{"compound": "cuprite Cu2O", "system": "Nb_Cu defect", "method": "HSE06", "remark": "this charge state isn't settled", "nearest-neighbour distance dNN of Nb (neighbour: O), charge +2 [Å]": 1.95, "Nb dopant offset from the lattice site at q = +2 [Å]": 0.02, "nearest-neighbour distance dNN of Nb (neighbour: O), charge +1 [Å]": 1.96, "Nb dopant offset from the lattice site at q = +1 [Å]": 0.02, "nearest-neighbour distance dNN of Nb (neighbour: O), charge 0 [Å]": 1.75, "Nb dopant offset from the lattice site at q = 0 [Å]": 0.24}